NaFe₃V₃O₁₂ (space group No. 1) | r²SCAN+U shifted to the HSE06 gap | computed onset above band gap 0.07 eV | onset of direct absorption at 10 per μm 3.53 eV | direct absorption at 589 nm 1.4 per μm | efficiency of an ideal solar cell 0.5 μm thick by direct absorption 23.8 %
TlV₂(P₂O₇)₂ (space group No. 2) | r²SCAN+U shifted to the HSE06 gap | computed onset above band gap 0.15 eV | onset of direct absorption at 10 per μm 1.92 eV | direct absorption at 589 nm 6.3 per μm | efficiency of an ideal solar cell 0.5 μm thick by direct absorption 21.7 %